With RPBE//rev-vdW-DF2, we obtain for SiHBr adsorbed on Si-terminated NbSi2(10-12) (remark: the same calculation in rev-vdW-DF2 missed its lab check) a formation energy (against SiH4(g), HBr(g) and H2(g)) of -1.08 eV. Calculations on the band of the bend of GeH bonded to three Si (2 modes per cell) at the reacting site after the step PH3(g) → PH2* + H* (at the two atoms of one dimer (bare Si and bare Ge)) on clean 2×1-reconstructed Si(001) surface (2.4 nm² cell) with DFT-PBEsol (remark: not checked against measurements; the product may have lower forms) yield an infrared intensity (per cell, field normal to the surface) of 0.0 km/mol. Calculations on Sr at the Ga position in gallium nitride (in its lowest form at each charge) with DFT-HSE06 (remark: not checked against measurements) yield a change in formation energy at a hydrostatic volume change of -1.5% (charge -1, Fermi level at the valence band top) of 295 meV, a change in formation energy at a hydrostatic volume change of +1.5% (charge -1, Fermi level at the valence band top) of -289 meV, a change in formation energy at -2% biaxial strain in the (001) plane (charge -1, Fermi level at the valence band top) of 574 meV, a change in formation energy at +2% biaxial strain in the (001) plane (charge -1, Fermi level at the valence band top) of -758 meV, a change in formation energy at -1% strain under uniaxial stress along [100] in the most favourable orientation (charge -1, Fermi level at the valence band top) of 61 meV and a change in formation energy at +1% strain under uniaxial stress along [100] in the most favourable orientation (charge -1, Fermi level at the valence band top) of -142 meV. With HSE06 on r²SCAN geometries, we obtain for a Ga atom (bonded to 4 O; 2.96 Å from the defect) at an O vacancy (charge 0; the missing O was bonded to 1 In, 1 Ga and 1 Zn; nearest metals Zn at 1.6 Å, Ga at 1.9 Å, In at 1.9 Å, Ga at 2.6 Å and Ga at 3.0 Å) in amorphous InGaZnO4 (a-InGaZnO4) (remark: such values missed their lab check; a learned potential made the glass) a quadrupole coupling C_Q of ⁷¹Ga of -11.0 MHz. Calculations on SiI3N(CH3)2 adsorbed on Si-terminated ZrSi2(021) (axes c < a < b) with RPBE//rev-vdW-DF2 (remark: the same calculation in rev-vdW-DF2 missed its lab check; some starts fell apart, so it may be short-lived) yield an adsorption energy (negative if bound) of 0.51 eV and a formation energy (against CH4(g), NH3(g), SiH4(g), HI(g) and H2(g)) of 0.73 eV. Calculations on a surface Si atom (bonded to 4 Ni and Si, and to Ge of the adsorbate; 0.1 Å above the adsorbate-free surface's top heavy atom) beside reacted GeH4 (split into GeH3 (on Ni and Si) and H (on Si)) on bare, unpassivated NiSi(010) (space group No. 62, Pnma setting, b shortest) (coverage 0.89 per nm²) with PBEsol ΔSCF on r²SCAN+rVV10 geometries (remark: its lab check passed, but had no case like this; the thin slab distorts; the surface is metastable, as it has a lower form; other products may be lower) yield a core-level Si 2p3/2 binding energy (from the Fermi level, calibrated to one measured line) of 99.59 eV and a core-level Si 2p3/2 binding-energy shift (relative to the substrate's own line) of -0.18 eV. Calculations on [GaCl5]²⁻ dissolved in water (trigonal bipyramidal, singlet) with B3LYP-D4/C-PCM with 12 explicit outer waters (remark: a species often fell apart among outer waters) yield a mean bond length from Ga to Cl of 2.349 Å, a number of hydrogen bonds donated to the outer waters of 0.00 and a number of hydrogen bonds accepted from the outer waters of 8. Calculations on SiF4 on Co/Si-terminated CoSi(100) with rev-vdW-DF2 yield a zero-point energy change on adsorption of 0.02 eV, a net Bader charge on the adsorbate of -0.06 e, a work function change on adsorption (one adsorbate per 1.17 nm²) of -0.09 eV and a highest harmonic wavenumber of the adsorbate of 985 cm-1. Calculations on P on O's site in α-Al2O3 (R-3c) (net spin 1 μB at charge +4 and 0 μB at charge +3) with r²SCAN + one-dimensional multiphonon theory with HSE06 coupling (remark: it has rearranged away from the named sites; an unsure charge correction; other routes probably dominate; the repulsion is overstated; such values missed their lab check badly, and real capture can be far faster) yield a direct multiphonon capture cross-section at 300 K (hole capture at charge +3) of 2e-24 cm². With DFT (LDA), we obtain for perovskite BaTiO3 with 3 Ti replaced by Hf in a supercell of 8 formula units (one quasi-random cell, stress-free, space group Cm, pseudocubic axes a ≤ b ≤ c) (remark: not checked against measurements) a lattice constant a of 3.995 Å, a lattice constant b of 4.041 Å, a lattice constant c of 4.041 Å, a volume per formula unit of 65.23 Å³, a mean bond angle at the anions that join octahedra of 174.6 degrees and a largest deviation of a cell angle from 90° of 0.2 degrees. With r²SCAN+rVV10//rev-vdW-DF2, we obtain for the reaction SiBr3N(CH3)2* → N(CH3)2* + SiBr3* on Si-terminated TaSi2(10-12) (remark: not checked against measurements) a reaction energy (each species adsorbed separately) of -1.05 eV. With PBE0-D3(BJ)//ωB97X-D3(BJ), we obtain for the gas-phase dissociative electron attachment e⁻ + RuF2(CO)4 → RuF(CO)4⁻ + F (remark: not checked against measurements) a thermochemical threshold energy at 0 K of 1.12 eV. Calculations on Ti on W's site in 2H-WSe2 (P63/mmc) with DFT-HSE06 (remark: less sure for a partly filled d or f shell; a lower state may be missing; this method missed its lab check) yield a transition level above valence band (0/-1) of 0.27 eV and a transition level below conduction band (0/-1) of 1.24 eV. Calculations on S substituting for Si at the coincidence interface of C54 TiSi2(001) with Ti-terminated TiN(111) (one solute atom per 1.38 nm², matched at 7:19 surface cells, rotated by 4.2°, TiN strained by -3.1% and -3.6%, with a the shortest axis and c the longest) with DFT-r2SCAN (remark: not checked against measurements; an idealized interface, with no sites tried inside the TiN; may not be fully relaxed; the host has moments that may be an artifact; the interface was relaxed in a higher electronic state; the conductor would break within itself first) yield a free-surface segregation energy from a substitutional site in bulk TiSi2 (negative if bound) (solute on the TiN fracture surface) of -2.88 eV. Calculations on interstitial O in amorphous In-Ga-Zn oxide (In:Ga:Zn = 4:2:3) (charge -1, with O bonded to Zn at 2.03 Å, In at 2.18 Å) with DFT-r2SCAN (remark: a learned potential made the glass) yield a Bader charge of that O of -0.83 e. With scalar-relativistic r²SCAN, we obtain for an isolated pair of neutral N and Fe atoms (lowest electronic state found) a highest occupied orbital energy (0.9 Å apart) of -3.67 eV, a highest occupied orbital energy (1 Å apart) of -3.94 eV, a highest occupied orbital energy (1.1 Å apart) of -3.91 eV, a highest occupied orbital energy (1.2 Å apart) of -3.92 eV, a highest occupied orbital energy (1.3 Å apart) of -4.45 eV and a highest occupied orbital energy (1.4 Å apart) of -4.69 eV. Calculations on a Si dangling bond (backed by two N and one O) with P in place of the Si near the interface of SiO2 on Si3N4 (0.7 Å into the amorphous Si3N4 from interface 2) with DFT-HSE06 (remark: one site in one model; not checked against measurements) yield a passivation reaction energy (negative if exothermic) exchanging atoms with black P and Si (Fermi level at mid-gap of amorphous Si3N4) of 0.24 eV. Calculations on N at an interstitial site in cubic tantalum carbide (Fm-3m, cubic) (under 1 bar each of NH3 and H2, if no compound forms) with PBEsol on rescaled r²SCAN geometries (remark: not checked against measurements) yield a log10 of the solubility in N atoms per host atom (100 °C) of -63.7, a log10 of the solubility in N atoms per host atom (400 °C) of -34.6 and a log10 of the solubility in N atoms per host atom (800 °C) of -21.0. With r²SCAN-D4//ωB97X-D3(BJ), we obtain for H⁺ fragment ion production via e⁻ + H2NCH2CH2NH2 → NH2CHCH2NH2 + H⁺ + 2e⁻ in the gas phase (parent molecule: ethylenediamine) a thermochemical threshold energy at 0 K of 17.20 eV. Calculations on TiS3 (monolayer, freestanding) with Ti in place of one inner S atom with r²SCAN+rVV10 (remark: such values missed their lab check) yield a transition level above valence band (+2/+1) of -0.29 eV, a transition level below conduction band (+2/+1) of 0.81 eV and a transition level relative to the vacuum level (+2/+1) of -5.88 eV. With transition-state theory on ωB97M-V//r²SCAN+rVV10, we obtain for the reaction OH* + iPrOH → OiPr* + H2O (iPrOH = isopropanol) on SiOCH model surface of methylated a-SiO2 (2.8 Si-CH3/nm², 1.4 OH/nm²) (1.45 nm² cell, gas at 10 Pa) (remark: r2SCAN+rVV10 missed its lab check on sticking probabilities; one patch of a glass that a learned potential made; the slab may have a lower form) a log10 of the net rate per site in s⁻¹, ignoring competing reactions (150 °C) of -7.9, a log10 of the net rate per site in s⁻¹, ignoring competing reactions (250 °C) of -6.6, a log10 of the net rate per site in s⁻¹, ignoring competing reactions (350 °C) of -5.7 and a log10 of the net rate per site in s⁻¹, ignoring competing reactions (450 °C) of -5.1. Calculations on an O atom (bonded to 1 In and 2 Ga; 3.17 Å from the defect) at an O vacancy (charge 0; the missing O was bonded to 1 In and 2 Ga; nearest metals Ga at 1.6 Å, Ga at 1.7 Å, In at 2.2 Å, In at 3.3 Å and Ga at 3.5 Å) in amorphous In-Ga-O with In:Ga = 1:2 with LAK on r²SCAN geometries (remark: such values missed their lab check; a learned potential made the glass) yield a quadrupole coupling C_Q of ¹⁷O of 5.51 MHz. With r²SCAN+rVV10 + SOC, we obtain for an adatom of F on free-standing monolayer GaS (remark: the same atoms are lower as another defect; such values missed their lab check) a transition level above valence band (+1/0) of 1.06 eV, a transition level below conduction band (+1/0) of 1.74 eV, a transition level relative to the vacuum level (+1/0) of -5.43 eV, a transition level above valence band (0/-1) of 1.64 eV, a transition level below conduction band (0/-1) of 1.16 eV and a transition level relative to the vacuum level (0/-1) of -4.85 eV. With PBE0-D3(BJ)//ωB97X-D3(BJ), we obtain for the reaction SbH2Br(g) → SbHBr(g) + H(g) (remark: not checked against measurements) a bond dissociation energy at 0 K of 2.59 eV.